Calculated properties

At the HSE level, a neutral arsenic-site vacancy (V_As) in SnCdAs₂ (No. 115) (relative to the pure elements, supercell of 32 atoms) (remark: doubtful: it includes the strain energy of another functional's geometry) shows a defect formation energy of 1.69 eV.

At the BLYP level, a neutral silicon-site vacancy (V_Si) in Sc₄Si₃ (No. 220) (28-atom simulation cell, Si-rich chemical potentials) (remark: doubtful: it includes the strain energy of another functional's geometry) shows a defect formation energy of 2.14 eV.

At the r²SCAN level, neutral antisite silver on the aluminum sublattice (Ag_Al) (next to 8 Al and 4 Ti) in Al₉CuAgTi (No. 99) (relative to the pure elements, supercell of 24 atoms) shows a defect formation energy of 0.73 eV.

According to GGA-PBEsol, a neutral selenium-site vacancy (V_Se) (site 1 of 3) in Zn₂SSe (No. 8) (relative to the pure elements, supercell of 36 atoms) has a defect formation energy of 3.40 eV.

At the HSE level, a neutral nickel-site vacancy (V_Ni) in NiRh₅Mg₂B₂ (No. 127) (relative to the pure elements, supercell of 40 atoms) (remark: doubtful: it includes the strain energy of another functional's geometry) shows a defect formation energy of 1.82 eV.

According to HSE, a neutral oxygen-site vacancy (V_O) (site 2 of 3) in SrBaSiO₄ (No. 11) (relative to the pure elements, supercell of 56 atoms) has a defect formation energy of 6.03 eV.

At the GGA-PBEsol level, a neutral oxygen-site vacancy (V_O) (next to 2 La and 2 Lu) in Lu₃Y₂LaO₉ (No. 8) (relative to the pure elements, supercell of 30 atoms) shows a defect formation energy of 6.55 eV.

At the PET-OMAD-S (machine-learned potential) level, a neutral silicon-site vacancy (V_Si) (site 3 of 6) in SnSi₆ (No. 12) (42-atom simulation cell, Sn-rich chemical potentials) shows a defect formation energy of 1.64 eV.

According to r²SCAN, a neutral silver-site vacancy (V_Ag) (next to 4 Ag, 5 Hf and 1 Pd) in Ag₃PdHf₂ (No. 99) (relative to the pure elements, supercell of 24 atoms) has a defect formation energy of 1.41 eV.

According to r²SCAN, a neutral Sn-on-Bi antisite in In9SnBi2 (P4/mmm) (24-atom cell, from the pure elements) (remark: doubtful: the cells may differ in a second way, such as a distortion that only some of them made, so their differences needn't come from the stated change) has a defect formation energy of -0.07 eV.

According to SG4, a neutral interstitial carbon atom (Cᵢ) in CuNiSr₂As₂ (No. 187) (relative to the pure elements, supercell of 24 atoms) (remark: doubtful: it includes the strain energy of another functional's geometry) has a defect formation energy of 2.62 eV.

According to GGA-PBEsol, a neutral calcium-site vacancy (V_Ca) (site 3 of 6) in ZnCa₃Sr (No. 8) (relative to the pure elements, supercell of 30 atoms) has a defect formation energy of 0.98 eV.

At the DFT-LDA level, a neutral iron-site vacancy (V_Fe) (next to 4 Fe and 4 Si) in Fe₃Si (No. 123) (32-atom simulation cell, Fe-rich chemical potentials) shows a defect formation energy of 1.35 eV.

According to GGA-PBEsol, a neutral interstitial hydrogen atom (Hᵢ) in GaK (No. 62) (32-atom simulation cell, Ga-rich chemical potentials) has a defect formation energy of -0.03 eV.

According to PET-OMat-S (machine-learned potential), a neutral iron-site vacancy (V_Fe) in Ga₂CuIr₂FeHf₂ (No. 115) (relative to the pure elements, supercell of 32 atoms) has a defect formation energy of -0.02 eV.

According to HSE, a neutral Zn-on-Mg antisite in SrMg2Zn9 (C2/m) (36-atom cell, from the pure elements) (remark: doubtful: it includes the strain energy of another functional's geometry) has a defect formation energy of 0.54 eV.